DFT results

When CsRb2Au3 (space group P4/mmm) is calculated with r2SCAN shifted to the HSE06 gap + spin-orbit coupling, the long-wavelength refractive index is 2.55, the ε∞ is 6.51, the real refractive index (589 nm) is 3.22, the Δn (long-wavelength limit) is 0.026, the double refraction for 589 nm light is 0.030 and the energy at which direct absorption first reaches 1 per micrometre is 1.52 eV.
We ran r2SCAN+U shifted to the HSE06 gap on LiUO3 (space group No. 161) and found that its long-wavelength refractive index is 2.06, its ε∞ is 4.23, its real refractive index (589 nm) is 2.11, its Δn (long-wavelength limit) is 0.033, its double refraction for 589 nm light is 0.037 and its νd is 29.